| Compound | Symmetry | Theory | Remark | Hole effective mass (harmonic mean over directions) [mₑ] |
|---|---|---|---|---|
| germyl chloride (GeH3Cl) | Cmc2_1 | r2SCAN+D3(BJ) | doubtful | 1.427 |
| stannic oxide (SnO2) | P6_3/mmc | r2SCAN | doubtful | 3.513 |
| CdBi2S4 | R-3m | r2SCAN+D3(BJ) | - | 1.436 |
| CaLiBi | P4/nmm | WC | - | 0.170 |